cubic BN, V_B, charge -2, spin 1/2, about C3v symmetry, nucleus: N with 3 B at 1.47 to 1.48 Å, 2.77 Å from the atom with the most spin, mean of 3 alike / r2SCAN on HSE06 geometries / ¹⁴N quadrupole coupling constant e²qQ/h -2.94 MHz / net unpaired spin inside the atomic Voronoi polyhedron 0.060 electrons
fifth intermediate in the aqueous cleavage of the Si-N bond of Si(NH2)(OH)2-NH2 (a cluster model of silicon nitride) by OH⁻, 3 further explicit waters, etchant at 1 mol/L, associative path; at this point: adduct / ωB97M-V/SMD//B3LYP-D4 / Si(central)–N(leaving) Wiberg index 0.33 / IAO charge on the central Si atom 1.77 e / net atomic charge of the leaving N from IAO population analysis -0.77 e
amorphous In-Ga-O with In:Ga = 1:1, O atom (neighbours In at 2.07 Å (which has 5 O), In at 2.07 Å (6 O), In at 2.08 Å (6 O)), defect-free quenched configuration #2 / HSE06 ΔSCF on r2SCAN geometries (remark: not checked against measurements; a learned potential made the glass) / oxygen 1s core-level binding energy minus its mean value in the film without defects -0.52 eV
AlN (wurtzite), La content 25% of cation sites, unstressed, one Al36La12N48 SQS, uniform polarity inversion across the flat-layer hexagonal state / r2SCAN+rVV10 (remark: not checked against measurements) / polarization reversal barrier 319.3 meV per formula unit / end-point energy difference of the switching path (final minus initial) at fixed dopant arrangement 17.7 meV per formula unit / half of the polarisation reversal 2P_s along the c-axis 115.7 μC/cm2
the reaction Ru(CH2CHCHCH2)* → Ru(CH2CHCHCH)* + H* on Ru(0001) precovered with 11.8 O per nm², 1.02 nm² cell / r2SCAN+rVV10//rev-vdW-DF2 (remark: this method puts whole depositions too far uphill) / reaction energy with each species adsorbed separately 0.84 eV
a-InGaZnO4 (cooling rate 3 K/ps), Ga atom (bonded to 4 O; 2.88 Å from the defect) at an O vacancy (charge +2; the missing O was bonded to 2 In, 1 Ga and 1 Zn; nearest metals In at 2.4 Å, In at 2.5 Å, Zn at 2.5 Å, Ga at 2.9 Å and Ga at 3.4 Å) / DFT (r2SCAN) (remark: such values missed their lab check; a learned potential made the glass) / ⁷¹Ga quadrupolar coupling constant C_Q 22.0 MHz / asymmetry parameter of the nuclear quadrupole interaction 0.72
GeNV3 (Cmcm), geometry optimized at the r²SCAN level, axis convention a < c < b / hybrid DFT (HSE06) (remark: a lower, magnetic state may exist) / G/A (ballistic) across (001) 0.526 ×10¹⁵ S/m² / G/A (ballistic) across (100) 0.529 ×10¹⁵ S/m² / G/A (ballistic) across (010) 0.528 ×10¹⁵ S/m² / G/A (ballistic) across (110) 0.532 ×10¹⁵ S/m² / G/A (ballistic) across (101) 0.561 ×10¹⁵ S/m² / G/A (ballistic) across (011) 0.572 ×10¹⁵ S/m²
SiHBr3* dissociation to SiBr3* + H* at the (321) surface of molybdenum / harmonic transition-state theory on r2SCAN+rVV10//rev-vdW-DF2 (remark: the same calculation in rev-vdW-DF2 missed its lab check on barriers; it probably has a faster way to split; only an estimate, as no saddle converged; a reactant or product has no intact minimum) / log10 kb (s⁻¹ per site, unit coverages) at 300 °C -3.2
clean monoclinic HfO2(-111) surface, surface Hf atom (bonded to 6 O, and to O of the adsorbate; 1.3 Å below the adsorbate-free surface's top heavy atom) beside intact adsorbed H2O, 0.76 nm⁻² coverage / HSE06 ΔSCF on r2SCAN+rVV10 geometries (remark: its lab check passed, but had no case like this; its calibration, in a metal, may not carry over; at best metastable, as a reacted form is lower; less sure for a transition metal in a compound) / EB(Hf 4f7/2) (adsorbate-free surface E_vac = 0, calibrated to one experimental line) 21.65 eV
gas-phase dissociative electron attachment e⁻ + Zn(allyl)Me → Zn(allyl) + CH3⁻ / B2GP-PLYP-D3(BJ)//ωB97X-D3(BJ) (remark: not checked against measurements) / thermodynamic threshold (T = 0 K) 3.00 eV
CW (P-6m2), bound O–vacancy pair, with the vacancy on the W site, / r2SCAN+rVV10 on rescaled r2SCAN geometries (remark: not checked against measurements) / log10 of the vacancy concentration per host atom required to trap 50% of the O at 100 °C -60.9 / log10 of the vacancy concentration per host atom required to trap 50% of the O at 400 °C -34.4 / log10 of the vacancy concentration per host atom required to trap 50% of the O at 800 °C -22.2
gas-phase reaction Ga(hfac) → Ga + hfac, hfac: hexafluoroacetylacetonato / ωB97M-V//PBE0-D3(BJ) (remark: not checked against measurements) / bond dissociation energy at 298 K (as an enthalpy) 442.1 kJ mol⁻¹ / ΔGr at 298 K and 1 bar 399 kJ mol⁻¹ / ΔGr at 500 K and 1 bar 368 kJ mol⁻¹ / ΔGr at 700 K and 1 bar 337 kJ mol⁻¹
gas-phase dissociative ionization e⁻ + Mo(allyl)(CO)2 → Mo(allyl)(CO) + CO⁺ + 2 e⁻ / B2GP-PLYP-D3(BJ)//ωB97X-D3(BJ) (remark: not checked against measurements; a ground state's spin is unsure; spin-contaminated) / thermodynamic threshold (T = 0 K) 15.95 eV
silicon nitride wet-etch step in which H2O cleaves the Si-N bond of the model cluster Si(NH2)F2-N(SiH3)2 in aqueous solution, associative pathway in pure water, 3 extra explicit H2O / LC-ωPBE-D3(BJ)/SMD//B3LYP-D4 (remark: this method missed its lab check) / Gibbs free energy of the third intermediate (adduct) relative to the separated reactants at 25 °C -10.7 kJ mol⁻¹ / Gibbs free energy of the fourth transition state (3 H transfers) relative to the separated reactants at 25 °C 23.2 kJ mol⁻¹ / relative Gibbs energy of intermediate 4 (adduct, 25 °C, separated reactants taken as zero) -28.0 kJ mol⁻¹ / ΔG of TS5 (Si–N cleavage) vs. separated reactants at 25 °C -17.4 kJ mol⁻¹ / Gibbs free energy of the product complex relative to the separated reactants at 25 °C -58.2 kJ mol⁻¹
bare C54-TiSi2(001), reaction Hf(NMe2)4 → Hf(NMe2)3* + NMe2* (Hf(NMe2)4 = tetrakis(dimethylamido)hafnium) at a full inhibitor layer of pyridine (bound by pyridine → C5H4N* + H*; 3.8 per nm²), 1.57 nm² cell, gas at 10 Pa / transition-state theory on optB88-vdW//r2SCAN+rVV10 (remark: not checked against measurements; an unconfirmed saddle; the inhibitors move aside, over an unknown barrier; the product can fall back, so it assumes a further step that takes 1 s; the slab has a lower form; with estimated vibrations) / log10(r_net / s⁻¹) per site at 150 °C, competing reactions neglected -31.0 / log10(r_net / s⁻¹) per site at 250 °C, competing reactions neglected -27.3 / log10(r_net / s⁻¹) per site at 350 °C, competing reactions neglected -25.9
amorphous multicomponent oxide with In, Ga and Zn cations in a mole ratio of 2:1:1, O atom (bonded to 3 In and 1 Zn; to 2 In and 1 Zn without the defect; 3.43 Å from the defect) at an O vacancy holding one H (charge +1; as H on metal; the missing O was bonded to 1 Ga and 2 Zn; nearest metals Ga at 1.9 Å, Zn at 2.0 Å, Zn at 2.8 Å, Zn at 3.0 Å and Zn at 3.3 Å) / DFT (r2SCAN) (remark: such values missed their lab check; a learned potential made the glass) / ¹⁷O NMR quadrupolar coupling parameter C_Q -1.51 MHz / asymmetry parameter of the nuclear quadrupole interaction 0.69
bare RuAl(110), Cl atom (bonded to Si, and to Ru of the surface) of intact adsorbed SiMe3Cl, coverage 1.00 per nm² / r2SCAN+rVV10 (remark: at best metastable, as a reacted form is lower) / interatomic distance between bonded Cl and Si atoms 2.12 Å / Cl–Ru(surf) bond length 2.57 Å / vertical distance above the highest heavy atom of the adsorbate-free surface 2.7 Å
gaseous Cr2F4O4 in the saturated vapor over solid CrO2F2, layered form in space group P21/c, primitive cell containing 4 formula units / rev-vdW-DF2 (remark: this method missed its lab check on differences between like compounds; melting and decomposition are ignored; the volume may be wrong, to judge by measurements; the crystal's bond lengths may be wrong, to judge by measurements; this functional's sublimation energies depend on the pseudopotentials) / mole fraction x at the 1 Torr vapor-pressure temperature 2.7e-36
aqueous-phase reaction of HF, aided by H3O⁺, with the silicon nitride model compound Si(NHSiH3)2F-NHSiH3 to break the Si–N bond, explicit solvation by 3 extra waters, 1 molar etchant in preassociated form, associative channel / ωB97M-V/SMD//B3LYP-D4 (remark: this method missed its lab check) / ΔGRC relative to isolated reactants (T = 25 °C) 20.8 kJ mol⁻¹ / G_rel of the 1st TS (forming Si–F bond, 25 °C, zero at separated reactants) 30.4 kJ mol⁻¹ / ΔG of the first intermediate (adduct) vs. separated reactants at 25 °C -11.8 kJ mol⁻¹ / G(INT2, adduct) − G(separated reactants) at 25 °C -13.2 kJ mol⁻¹ / G(TS2) − G(separated reactants) for H transfer at 25 °C -11.5 kJ mol⁻¹ / Gibbs free energy of the third intermediate (adduct) relative to the separated reactants at 25 °C -26.2 kJ mol⁻¹
H2Se adsorbed at the hydroxylated (001) surface of anatase TiO2, with a terminal OH density of 4.7 nm⁻², associative (non-dissociative) adsorption at 0.78 nm⁻² / r2SCAN+rVV10 (remark: the real surface's reconstruction is left out) / net charge of the adsorbed species by Bader partitioning 0.08 e / ΔE_vac on adsorption -0.14 eV
GaN (wurtzite), Lu content 16.7% of cation sites, film orientation (0001), +3% biaxial strain, single quasi-random Ga40Lu8N48 supercell, mono-domain / DFT (r2SCAN) (remark: the same calculation in r2SCAN+rVV10 missed its lab check) / piezoelectric modulus d33,f of a laterally clamped film along the surface normal 7.51 pm/V
CO/GaAs(110), clean surface, associative (non-dissociative) adsorption at 0.74 nm⁻² / ωB97M-V//r2SCAN+rVV10 (remark: the same calculation in r2SCAN+rVV10 missed its lab check) / adsorption energy (negative if bound) -0.33 eV
cristobalite-like GeSe2 (I-42d), vanadium dopant on a Ge site / r2SCAN+rVV10 with HSE06 band edges (remark: less sure for a partly filled d or f shell; this method missed its lab check) / (0/+) defect level above the top of the valence band 0.42 eV / (0/+) defect level below the bottom of the conduction band 1.95 eV / (-/0) defect level above the top of the valence band 1.33 eV / (-/0) defect level below the bottom of the conduction band 1.04 eV
dried amorphous SiO2, with strained, exposed Si and 1.4 free OH per nm², surface Si atom (bonded to 4 O, and to N of the adsorbate; 1.5 Å below the adsorbate-free surface's top heavy atom) beside intact adsorbed N2H4, coverage 0.69 per nm² / HSE06 ΔSCF on r2SCAN+rVV10 geometries (remark: its lab check passed, but had no case like this; one small patch, and a learned potential made the glass; the surface is metastable, as it has a lower form) / EB(Si 2p3/2) (adsorbate-free surface E_vac = 0, calibrated to one experimental line) 109.37 eV / Si 2p3/2 BE shift from the substrate signal 0.52 eV
F in place of O at the 180° domain wall on (11-20) in R3c LiNbO3, the Y wall, charge +1, defect at (0.875, 0.25, 0.625) of the non-polar parent's rhombohedral cell, one defect per 82 Å² of wall / r2SCAN+rVV10 (remark: not checked against measurements) / ΔE‡ for motion of the undefected domain wall, same area of wall 0.212 eV
sinoite (N2OSi2), (V_O–Al_Si) defect complex, charge +1, C1 symmetry, atom: the defect's Al, with 3 N as neighbours / DFT (r2SCAN) / maximum eigenvalue of the atom's 3×3 on-site Hessian block (all other atoms frozen) 42.1 eV/Å² / middle eigenvalue of the on-site force-constant matrix with all other atoms held fixed 38.3 eV/Å² / minimum principal value of the onsite force-constant tensor Φii (all other atoms clamped) 4.46 eV/Å²
Si0.75Ge0.25(001) 2×1 surface with spectator H adatoms away from the reaction site, its in-plane lattice fixed to that of Si (−1.0% strain), reaction Ge2H6(g) → GeH3* + GeH3* (dissociative adsorption; GeH3 goes to the Ge atom and GeH3 to the Si atom) at the two atoms of one dimer (bare Si and bare Ge), surface cell area 2.36 nm² / rev-vdW-DF2//r2SCAN+rVV10 (remark: not checked against measurements; one random arrangement of the alloy; other bonds change too; the product isn't quite the equation's) / reaction energy from separated reactants to product -0.95 eV
Al (Fm-3m), [110] compression with full transverse and shear relaxation / DFT (r2SCAN) (remark: past the peak, where the crystal may have given way; past the first instability in r2SCAN) / compressive Cauchy stress at a compressive strain of 25.5% 117.4 GPa
α-Al2O3, (O_i–O_i) defect complex, lowest-energy configuration for each charge state / hybrid DFT (HSE06) (remark: the supercell may bias an open shell's anisotropy; a charge isn't stable at this strain; not checked against measurements) / ΔE_form (-2% biaxial strain, (001) plane, q = +1, EF at VBM) 1193 meV
1T''-NbTe2, r2SCAN-optimized geometry with lattice parameters b < c < a / r2SCAN + SOC + Boltzmann transport with a constant mean free path (remark: not checked against measurements; without dispersion, so weakly bound layers or chains may lie too far apart) / transverse Lorentz-force magnetoresistance Δρ/ρ (mean over three axes, B × MFP = 100 T nm) 2.8 % / transverse Lorentz-force magnetoresistance Δρ/ρ (mean over three axes, B × MFP = 1000 T nm) 60 % / orbital Δρ/ρ (B ∥ I, three-axis average, Bℓ = 100 T nm) 1.8 % / orbital Δρ/ρ (B ∥ I, three-axis average, Bℓ = 1000 T nm) 30 %
Al5W (P6322), 0.2 atomic percent excess aluminum / PBEsol + dilute-defect thermodynamics (remark: the same calculation in r2SCAN missed its lab check on diffusion in compounds; a lower path may exist) / Q_eff ⊥ c (300 °C, W antisite-vacancy pair, formation + migration) 6.33 eV / total effective activation energy for diffusion perpendicular to the c axis by vacancy pairs (divacancies) at 300 °C, formation plus migration 5.88 eV
Si2Zr (Cmcm), N_i / DFT (r2SCAN) (remark: not checked against measurements) / defect formation energy relative to the lowest-energy N site at the Zr-rich limit where a native defect becomes spontaneous 0.67 eV / defect formation energy relative to the lowest-energy N site at the Si-rich limit where a native defect becomes spontaneous 0.90 eV / defect formation energy relative to the lowest-energy N site, with chemical potentials halfway between their extremes 0.00 eV